YNi4Ge (Cmmm, #65) by r²SCAN+rVV10 → density of electronic states g(E) within roughly 0.4 eV on either side of the Fermi level 0.643 states/eV per atom
AgAuIn2 (Amm2) by mBEEF (remark: doubtful) → mean Fermi speed 11.63 10⁵ m/s
MnNi5Sn2N2 (I4/mmm, #139) by hybrid DFT (HSE06) → V/N 11.9 Å3/atom
CdAl2Te4 (I422, #97) by DFT (r2SCAN) → D_calc 5.162 g/cm3, nearest-neighbor distance averaged over all atoms 2.742 Å, lattice constant a 8.061 Å, unit cell dimension c 6.701 Å, mean distance d_avg of the 8 nearest atoms from the Cd site 3.406 Å [experiment: CdAl2Te4 (tetragonal): density = 5.1 g/cm³ (experimental density)]
In5N3As2 (C2) by PET-OMAD-S (machine-learned potential) → θ_D^el 297.7 K
Y2SnC (R-3m, #166) by PET-OMat-S (machine-learned potential) (remark: without LO-TO splitting) → highest phonon wavenumber at q = 0 (without LO–TO splitting) 431 1/cm
Y2AsN (P4/mmm) by MACE-MPA-0 (machine-learned potential) (remark: without LO-TO splitting) → highest phonon wavenumber at q = 0 (without LO–TO splitting) 275 1/cm
Sc2InGaN4 (P3m1, #156), +0.8% strain applied along the [0001] axis by optB88-vdW → energy relative to the unstrained structure 0.254 meV per atom, uniaxial normal stress (compression negative) 0.847 GPa
In4GaAsP4 (R3m, #160) by DFT (r2SCAN) → min. optical phonon freq. at Γ (imag. as negative) 37.69 1/cm, Tr(κ_L)/3 at 300 K 21.98 W m⁻¹ K⁻¹, lattice thermal conductivity perpendicular to the c axis at 300 K 24.58 W m⁻¹ K⁻¹, lattice thermal conductivity (κ_xx + κ_yy + κ_zz)/3 at 300 K with one isotope per element 22.11 W m⁻¹ K⁻¹
tetragonal Bi2Pd by DFT-PBEsol → enthalpy of formation -0.23 eV atom⁻¹
MgAl2O4 (Cmcm, #63) by DFT (LDA) (remark: doubtful: it includes the strain energy of another functional's geometry) → enthalpy of formation -3.28 eV atom⁻¹ [experiment: MgAl2O4 (spinel, Fd-3m): formation enthalpy = -3.4041 eV/atom (298.15 K, about 15% inversion)]
LaMgAsO (P4/nmm, #129) by DFT (r2SCAN) → min. optical phonon freq. at Γ (imag. as negative) 55.40 1/cm
WCuPtNi (I-4m2, #119) by r²SCAN+rVV10 → enthalpy of formation 0.00 eV atom⁻¹
LaGaAl (Amm2, #38) by hybrid DFT (HSE06) (remark: doubtful: it includes the strain energy of another functional's geometry) → enthalpy of formation -0.71 eV atom⁻¹
NaCd2InSeS3 (Cm, #8) by DFT-PBEsol → bulk modulus B 46 GPa
Pt2CuAl (I4/mmm, #139) by LAK → density of electronic states g(E) within roughly 0.2 eV on either side of the Fermi level 0.225 states/eV per atom, mean Fermi speed 10.19 10⁵ m/s